- HZO (P21, #4), (001) facet, d_slab = 5.2 Å: PBEsol electron affinity (EA) 1.60 eV
- GeSc2Se3S (Imm2, #44): PBE average volume per atom 23.2 A^3/atom
- Zn3S2Se (P3m1, #156), (11-20) facet, d_slab = 7.7 Å: LDA IP 6.12 eV
- WGeSi (Cmcm, #63), (001) facet, d_slab = 11.6 Å: RPBE WF 4.26 eV
- Ba2ZrTiO6 (P4mm, #99): PBE E_f -3.19 eV per atom
- lithium calcium silicate (I-42m, #121), (100) facet, d_slab = 5.0 Å: MACE-MPA-0 (machine-learned potential) surface energy 0.94 J/m^2
- In6P5As (C222, #21): PBEsol calculated largest spacing between adjacent energy levels near the Fermi level 0.318 eV, calculated energy gap between occupied and unoccupied states 0.318 eV
- CuZnSTe (R3m, #160), (11-20) facet, d_slab = 5.7 Å: r²SCAN average nearest-neighbor distance 2.308 Å, slab thickness d between the centres of the outermost atoms 4.191 Å, minimum distance between any two atoms 2.178 Å
- InBNSb (P3m1), (11-20) surface, 3.6 Å film: rev-vdW-DF2 electron affinity (EA) 4.07 eV
- CsRb3H4 (Pm-3m, #221): PBEsol E_f -0.18 eV per atom
- MgHg2 (I4/mmm), (110) surface, 10.8 Å film: PBEsol WF 4.01 eV
- Sn3Si4Ge7 (I-4m2, #119), neutral Sn vacancy defect (site 2 of 2), 28 atoms/cell: PBE average nearest-neighbor outward relaxation at the defect site -0.327 Å, maximum change in position of a host atom 0.327 Å